First-principles data

Task: estimate the r²SCAN+rVV10 result for a free-standing ZrO2 slab (parent phase: tetragonal P42/nmc, orientation: (101), cation layers: 6) (indexed on a 3.6 × 3.6 × 5.2 Å cell, bare, doped with 1 Al for Zr and 1 interstitial H per 45 Å² cell, dopants in the outermost cation layer) (remark: not checked against measurements).
Answer: solution energy (corundum and H2O consumed, monoclinic ZrO2 formed) -0.315 eV per Al and change in vacuum-level discontinuity on dopant incorporation (surface near the dopants minus remote surface) -0.45 eV